DFT results

Task: estimate the HSE06 on r2SCAN geometries result for a metal with a share of the trapped electrons at an O vacancy (charge 0) in amorphous mixed oxide of indium, gallium and zinc in the atomic proportions 4:1:1 (remark: such values missed their lab check; a learned potential made the glass; some sites aren't minima in HSE06).
Answer: mean absolute ⁷¹Ga quadrupolar coupling constant C_Q over 8 sites where that atom is Ga 17.0 MHz, minimum magnitude of C_Q(⁷¹Ga) over 8 such Ga sites 10.3 MHz, largest magnitude of the ⁷¹Ga quadrupole coupling constant C_Q over 8 sites where the metal is Ga 22.9 MHz and 1σ spread of the ⁷¹Ga NQCC (C_Q, absolute value) across 8 Ga-occupied sites 4.5 MHz

Q: What does rev-vdW-DF2//r2SCAN+rVV10 give for the ligand transfer Cl* + Zn(C2H5)2 → C2H5* + ZnCl(C2H5), which hands C2H5 to a top Mg atom (originally bonded to 5 Cl) on MgCl₂(101̄4) surface (1.56 nm² cell) (remark: r2SCAN+rVV10 missed its lab check on barriers; a lower path may exist; the product has a lower form; the saddle may be that of another motion)?
A: The effective barrier including desorption, defined as the largest rise from any state to a later state is 1.91 eV.

Task: estimate the HSE06 hybrid DFT result for interstitial hydrogen near the interface of a HfO₂ layer on In-terminated InP(001) (1.3 Å into the InP from interface 2, the lower cation-terminated (001) face of InP against HfO2, bonded to 1 O at charge +1, bonded to 1 Hf + 1 In at charge -1) (remark: one site in one model; a metastable level; its depth differs with its charge; this method missed its lab check; includes rebonding).
Answer: defect level above the InP VBM for a change of charge from -1 to 0 with atoms frozen in the initial-state geometry -0.17 eV, relaxation energy after the vertical transition from charge -1 to 0 0.93 eV and mass-weighted structural difference between the equilibrium geometries in charge states 0 and -1 8.2 amu^½ Å

Q: What does HSE06 hybrid DFT give for H_i near the a-HfO₂/a-In₂O₃ interface (3.4 Å into the amorphous HfO2 from interface 1, bonded to 1 O at charge +1, bonded to 2 Hf at charge -1) (remark: one site in one model; a metastable level; not converged with the cell's size; its depth differs with its charge; this method missed its lab check; includes rebonding)?
A: The mass-weighted structural difference between the equilibrium geometries in charge states 0 and -1 is 23.7 amu^½ Å.

Task: estimate the r2SCAN meta-GGA result for an O atom (bonded to 2 In and 1 Ga; 3.51 Å from the defect) at an O vacancy with one H 3.6 Å away (charge -1; as H on metal; the missing O was bonded to 1 In, 2 Ga and 1 Zn; the metals nearest to the vacant site are Ga at 1.3 Å, In at 1.7 Å, Zn at 2.7 Å, Ga at 3.1 Å and Zn at 3.3 Å) in amorphous mixed oxide of indium, gallium and zinc in the atomic proportions 2:1:3 (remark: not checked against measurements; a learned potential made the glass; metals trap two of the electrons, and in HSE06 such forms are almost never as stable as charge +1; without the cell's charged background, about 0.2 eV higher per unit of positive charge; with the core hole its sign may differ).
Answer: initial-state oxygen 1s core-electron binding energy minus its mean value in the film without defects -0.33 eV and O 1s binding energy shift in the initial-state approximation, relative to the same atom without the defect -0.46 eV

Q: What does r2SCAN+rVV10 give for MgCp2 adsorbed on a free monolayer of h-BN (coverage 0.74 per nm², intact)?
A: The shortest adsorbate-surface C(ads)···B(surf) contact (non-bonded) is 3.21 angstrom.

Task: estimate the harmonic transition-state theory on RPBE//rev-vdW-DF2 result for the surface reaction Ir(CH₂CHCH₂)(CO)₃_ads → Ir(CH₂CHCH)(CO)₃_ads + H_ads on Ir(211) with 7.7 × 10¹⁴ cm⁻² of preadsorbed NH (1.82 nm² cell) (remark: the barrier may be far too high, as the path may not begin at the reactant's lowest pose; the barrier may be far too high, as the top wasn't joined to the reactant; no saddle, as the path falls straight to the products; may be too fast, as any rise to the separated fragments isn't counted; further bonds break past the saddle).
Answer: common logarithm of the reaction probability per surface collision from the gas phase at 300 °C, layer blocking not included -16.2

Task: estimate the r2SCAN meta-GGA result for a Co atom occupying an Y lattice site (Co(Y)) in cubic Y₂O₃ (#206) (on the Y site with 6 O neighbours at a mean 2.28 Å, net spin 4 μB at charge 0 and 3 μB at charge -1) (remark: such values missed their lab check).
Answer: structural relaxation energy of the q = 0 state from the atomic positions of the q = -1 state 0.95 eV, Huang–Rhys factor on the q = 0 potential energy surface, starting from the q = -1 structure 18, effective harmonic phonon energy of the q = 0 potential energy curve in the 0/-1 configuration coordinate diagram 46 meV, structural relaxation energy of the q = -1 state from the atomic positions of the q = 0 state 1.02 eV, Huang–Rhys factor on the q = -1 potential energy surface, starting from the q = 0 structure 21 and effective harmonic phonon energy of the q = -1 potential energy curve in the 0/-1 configuration coordinate diagram 43 meV

Q: What does r2SCAN with semicore states give for an O atom (bonded to 2 In and 2 Zn at 1.95 to 2.39 Å) in amorphous mixed oxide of indium, gallium and zinc in the atomic proportions 3:1:1 (defect-free, quenched sample 8) (remark: such values missed their lab check; a learned potential made the glass; the sign means little, as η is near 1)?
A: The oxygen-17 quadrupolar coupling C_Q is 3.47 MHz.

Q: What does r2SCAN+rVV10 give for the band of the antisymmetric C-H stretch of CH3 bonded to C (4 modes per cell) at the reacting site before the step O-SiH2(NEt2)* + H2O → O-SiH2(OH)* + HNEt2 (earlier: SiH2(NEt2)2 binds at O-H and loses NEt2 as HNEt2) on a-InGaZnO₄ terminated by OH at an areal density of 6.9 nm⁻² (1.2 nm² cell) (remark: such values missed their lab check in r2SCAN+rVV10; one small patch, and a learned potential made the glass)?
A: The intensity-weighted mean harmonic frequency is 3096 cm⁻¹, the anharmonic wavenumber ν̃_anh (Morse approximation) is 2968 cm⁻¹ and the harmonic wavenumber after deuteration (H → D) is 2293 cm⁻¹.

Q: What does ωB97M-V//r2SCAN+rVV10 give for SiH₂Cl₂/GaN(0001), H on 3/4 of the outermost Ga atoms (coverage 0.95 per nm², reacted: split into SiH2Cl (on Ga and H) and Cl (on Ga), 1 Si-Cl bond opened) (remark: not checked against measurements; the slab has an unscreened polarization field; other products may be lower)?
A: The reactive adsorption energy from the gas (negative if exothermic) is -1.32 eV.

Task: estimate the transition-state theory on r2SCAN+rVV10 result for the etch step (*Ge)2(*GeH)Ge(OH) + HBr(g) → (*Ge)2GeBr(OH) + *GeH2 (HBr breaking the Ge-Ge dimer bond) on Ge(100)-(2×1) fully covered by OH–Ge–Ge–H dimers, all oriented the same way within the row (at the Ge that starts bonded to O at 1.80, Ge at 2.44, Ge at 2.45 and Ge at 2.51 Å, whose 2.51 Å bond breaks, 1.28 nm² cell) (remark: this method missed its lab check on barriers; a higher saddle may lie on the way; a proton is already shared or passed in the adsorbed state).
Answer: log base 10 of the per-second reaction rate constant of the adsorbed species at 25 °C -11.6, log base 10 of the per-second reaction rate constant of the adsorbed species at 250 °C -0.8 and log base 10 of the per-second reaction rate constant of the adsorbed species at 600 °C 5.0

Task: estimate the PBEsol ΔSCF on r2SCAN+rVV10 geometries result for a C atom (in C5H5F3O2; bonded to O and 2 C, and to C of the surface) of reacted trifluoroacetylacetone (enol) (turned into C6H8F3O2 (with CH3 from the slab, on Si)) on α-cristobalite SiO2(101) with 2.4 OSiMe3 and 2.4 OH per nm² (coverage 0.61 per nm²) (remark: its lab check passed, but had no case like this; one of several forms of this termination; other products may be lower).
Answer: BE(C 1s) relative to E_vac of the surface prior to adsorption (single-line experimental calibration) 292.03 eV

Task: estimate the DD-PBE0 on HSE06 geometries result for Al on Zr's site next to interstitial H in HfZrO4 (Pc) (polar orthorhombic phase, Hf and Zr in alternate (001) planes, charge +1, spin 1/2, about C1 symmetry, nucleus: O with 1 H at 0.98 Å, 1 Al at 1.93 Å, 1 Hf at 2.37 Å and 1 Zr at 2.61 Å, 2.76 Å from the atom with the most spin) (remark: a lower, rearranged state exists).
Answer: ¹⁷O isotropic hyperfine coupling constant -5.46 MHz, uniaxial hyperfine constant b of the oxygen-17 nucleus (A∥ = a + 2b) -3.66 MHz, electric quadrupole interaction constant eQV_zz/h of O-17 -4.96 MHz and net spin within the atom's Voronoi cell 0.018 electrons

Task: estimate the PBEsol ΔSCF on r2SCAN+rVV10 geometries result for an F atom (bonded to Hf of the surface) of reacted ClF3 (split into ClF2 (on Hf and O) and F (on Hf)) on monoclinic HfO₂(001) hydroxylated to 7.6 bridged OH groups/nm² (coverage 0.95 per nm²) (remark: its lab check passed, but had no case like this; other products may be lower).
Answer: BE(F 1s) relative to E_vac of the surface prior to adsorption (single-line experimental calibration) 688.70 eV

Q: What does LAK + Landauer transport give for Sn substituting for Al at the Σ3 (111)[1-10] symmetric tilt grain boundary in CsCl-type RuAl (3.24 solute atoms per nm²) (remark: the same calculation in r2SCAN missed its lab check on pure metals' clean boundaries; may not be converged)?
A: The Δγ_GB (specific resistance change from the clean GB) is -0.4 fΩ m², the area-specific resistance is 1.13 fΩ m², the average reflection probability R is 61.0 % and the areal Landauer conductance is 0.5401 ×10¹⁵ S/m².

Q: What does transition-state theory with Eckart tunneling on PW6B95-D3(BJ)//ωB97X-D3(BJ) give for the gas-phase abstraction Mo(PhMe)2 + OH → Mo(cyclo[C(CH2)CHCHCHCHCH])(PhMe) + H2O (remark: not checked against measurements; in ωB97M-V at 300 °C it's limited by collisions, so only an upper bound; overstated, as the saddle lies below the reactants)?
A: The log10(k_∞/cm³ molecule⁻¹ s⁻¹) at 100 °C is -9.3, the log10(k_∞/cm³ molecule⁻¹ s⁻¹) at 200 °C is -9.2, the log10(k_∞/cm³ molecule⁻¹ s⁻¹) at 300 °C is -9.2 and the log10(k_∞/cm³ molecule⁻¹ s⁻¹) at 400 °C is -9.1.

Q: What does ωB97M-V//ωB97X-D3(BJ) give for gaseous Ta(OEt)3 (name: triethoxotantalum) (remark: the ion is at best metastable)?
A: The Ta 6s character of the excess-electron orbital in the relaxed anion is 4 % and the O 2p character of the excess-electron orbital in the relaxed anion is 4 %.

Q: What does r2SCAN meta-GGA give for an O atom (bonded to 1 In and 3 Zn; 3.54 Å from the defect) at an O vacancy holding one H (charge -1; as H on metal; the missing O was bonded to 1 In and 3 Zn; nearest metals In at 1.5 Å, Zn at 1.8 Å, Zn at 1.9 Å, Zn at 2.2 Å and In at 3.3 Å) in non-crystalline In-Zn oxide of metal composition In:Zn = 1:3 (remark: not checked against measurements; a learned potential made the glass; it may ionize in a larger cell; metals trap two of the electrons, and in HSE06 such forms are almost never as stable as charge +1; without the cell's charged background, about 0.2 eV higher per unit of positive charge; with the core hole its sign may differ)?
A: The initial-state oxygen 1s core-electron binding energy minus its mean value in the film without defects is -0.16 eV and the O 1s binding energy shift in the initial-state approximation, relative to the same atom without the defect is -0.08 eV.

Q: What does rev-vdW-DF2 with HSE06 band edges give for Bi on Al's site in Al4Sb3As (P-43m) (an ordered alloy, with the pure elements as reservoirs) (remark: not checked against measurements)?
A: The formation energy ΔE_f with the Fermi level at the center of the bandgap is 1.77 eV and the most stable charge state with the Fermi level at midgap is 0.00 e.

Task: estimate the HSE06 on r2SCAN geometries result for an O atom (bonded to 2 In and 2 Zn; 3.60 Å from the defect) at an O vacancy (charge +2; the missing O was bonded to 3 In and 1 Zn; nearest metals In at 2.3 Å, In at 2.5 Å, In at 2.6 Å, In at 2.8 Å and Zn at 2.9 Å) in non-crystalline In-Zn oxide of metal composition In:Zn = 2:1 (remark: such values missed their lab check; a learned potential made the glass; includes a lasting rearrangement of the glass).
Answer: oxygen-17 quadrupolar coupling C_Q -2.49 MHz

Task: estimate the harmonic transition-state theory on optB88-vdW//rev-vdW-DF2 result for CHNH₂* → CNH₂* + H* on the Si-terminated Mo₅Si₃(110) surface (remark: the same calculation in rev-vdW-DF2 missed its lab check on barriers).
Answer: log10 of the forward rate coefficient in s⁻¹ at 200 °C 8.7, log10 of the forward rate coefficient in s⁻¹ at 300 °C 9.7, log10 of the forward rate coefficient in s⁻¹ at 400 °C 10.4 and common logarithm of the rate constant of the back reaction in s⁻¹ per site, at 300 °C and unit coverages 3.7

Q: What does HSE06 hybrid DFT give for a P atom occupying an O lattice site (P(O)) in MgAl₂O₄ spinel (#227) (with the pure elements as reservoirs) (remark: not checked against measurements)?
A: The formation energy ΔE_f with the Fermi level at the center of the bandgap is 9.44 eV, the most stable charge state with the Fermi level at midgap is 0.00 e, the defect formation energy ΔH_D,q (q = +3, E_F = E_V) is 0.75 eV, the defect formation energy ΔH_D,q (q = +1, E_F = E_V) is 6.20 eV, the defect formation energy ΔH_D,q (q = 0, E_F = E_V) is 9.44 eV and the defect formation energy ΔH_D,q (q = -1, E_F = E_V) is 13.39 eV.

Q: What does HSE06 on r2SCAN geometries give for a Zn atom (bonded to 4 O; 3.15 Å from the defect) at interstitial H (charge +1; as a hydroxyl; nearest metals Zn at 2.4 Å, Zn at 2.4 Å, Zn at 2.5 Å, In at 2.8 Å and Ga at 2.8 Å) in amorphous mixed oxide of indium, gallium and zinc in the atomic proportions 1:3:6 (remark: such values missed their lab check; a learned potential made the glass; includes a lasting rearrangement of the glass)?
A: The zinc-67 quadrupolar coupling C_Q is 8.9 MHz.